Q: What does r²SCAN give for Ta3NbO10 [P1] (+3% uniaxial strain along [100], other dimensions held)?
A: The mean nearest-neighbour distance is 1.891 Å, the shortest O–neighbor distance in the first coordination shell is 1.805 Å and the longest O bond length in the first coordination shell is 2.216 Å.

Q: What does r²SCAN give for Mn4GaZn [Cmmm, No. 65] (constrained to the Mn4GaAl lattice)?
A: The mean nearest-neighbour distance is 2.384 Å and the average distance from the Zn site to its 14 nearest neighbors is 2.640 Å.

Task: estimate the r²SCAN result for CaMgAuSi2 [I-4m2, No. 119] (constrained to the SrMgAuSi2 lattice).
Answer: mean nearest-neighbour distance 2.656 Å and average distance from the Ca site to its 16 nearest neighbors 3.378 Å

Q: What does HSE06 give for AsNO [I2_12_12_1, No. 24] (constrained to the PNO lattice)?
A: The mean nearest-neighbour distance is 1.718 Å and the average distance from the As site to its 4 nearest neighbors is 1.721 Å.

Task: estimate the PBEsol result for VS [Cmcm, No. 63] (constrained to the VSe lattice).
Answer: mean nearest-neighbour distance 2.533 Å and average distance from the S site to its 6 nearest neighbors 2.565 Å

Q: What does r²SCAN give for Mo5Ge3 [I4/mcm] (+0.75% shear strain between [100] and [001])?
A: The mean nearest-neighbour distance is 2.555 Å, the shortest Ge–neighbor distance in the first coordination shell is 2.479 Å and the longest Ge bond length in the first coordination shell is 2.826 Å.

Q: What does r²SCAN give for Cu6ZnO8 [Fm-3m, No. 225] (-1.5% strain along [111], no Poisson relaxation)?
A: The mean nearest-neighbour distance is 1.891 Å, the shortest Cu–neighbor distance in the first coordination shell is 1.869 Å and the longest Cu bond length in the first coordination shell is 1.883 Å.

Q: What does PBEsol give for HgCd2S2Se [P3m1] (on the lattice of HgZn2S2Se)?
A: The mean nearest-neighbour distance is 2.411 Å and the average distance from the Cd site to its 4 nearest neighbors is 2.412 Å.

Task: estimate the PBEsol result for CeCu3B [Pm-3m, No. 221] (constrained to the CeRh3B lattice).
Answer: mean nearest-neighbour distance 2.262 Å and average distance from the Cu site to its 2 nearest neighbors 2.089 Å

Task: estimate the HSE06 result for Mg2HfTiN4 [P-1] (P-1 order) (remark: doubtful: the cells may differ in a second way, such as a distortion that only some of them made, so their differences needn't come from the stated change).
Answer: mean nearest-neighbour distance 2.128 Å

Q: What does r²SCAN give for Ga3AlBAs5 [R3m, No. 160] (constrained to the Ga3AlBP5 lattice)?
A: The mean nearest-neighbour distance is 2.254 Å and the mean first-shell distance at the As site is 2.293 Å.

Q: What does r²SCAN give for La2YO2 [I4/mmm, No. 139] (+3.6% strain along [100], no Poisson relaxation)?
A: The mean nearest-neighbour distance is 2.700 Å, the shortest Y–neighbor distance in the first coordination shell is 4.052 Å and the longest Y bond length in the first coordination shell is 4.401 Å.